Simulation summary

rev-vdW-DF2 predicts that the reaction Si2H6* → SiH3SiH2* + H* on Si-terminated tetragonal MoSi2(112) precovered with 1.8 C6H6 per nm² (1.65 nm² cell) (remark: this method missed its lab check on clean surfaces' barriers; an adsorbed state may be short-lived; DFT didn't follow the whole path) has an Ea,rev (from separately adsorbed products) of 1.09 eV. r2SCAN+rVV10 predicts that Cl diffusion along the coincidence interface of Ir(111) with two sheets of graphene (matched at 13:16 surface cells, rotated by 13.9°, graphene strained by -0.5% and -0.5%) (remark: the same calculation in r2SCAN missed its lab check; an idealized interface) has a Q ∥ [-101] (incl. any defect formation) of 0.65 eV, a Q ∥ [1-21] (incl. any defect formation) of 0.65 eV, an activation energy in the easiest direction minus the bulk value of -2.65 eV and an Ea,gb(min) − Ea,bulk + ΔE_seg of -7.13 eV. HSE06-D3(BJ)//r2SCAN+rVV10 predicts that the reaction Br* + H* → HBr(g) (recombinative desorption) at two neighbouring top atoms (Si-Br and Si-H) on otherwise H-covered Si(111) (1.15 nm² cell) (remark: r2SCAN+rVV10 missed its lab check on barriers; the products lie above the transition state; the saddle covers only part of the step) has an overall activation energy (maximum energy increase from any state to any later state, including desorption) of 3.31 eV. HSE06 ΔSCF on r2SCAN+rVV10 geometries predicts that a surface Al atom (bonded to 5 O, and to O of the adsorbate; 1.6 Å below the adsorbate-free surface's top heavy atom) beside intact adsorbed acetylacetone (enol) on hydroxylated α-Al2O3(1-102), with 4.1 terminal OH and 4.1 bridging OH per nm² (coverage 0.82 per nm²) (remark: at best metastable, as a reacted form is lower) has a ΔBE(Al 2p3/2) vs. the substrate peak of 0.13 eV.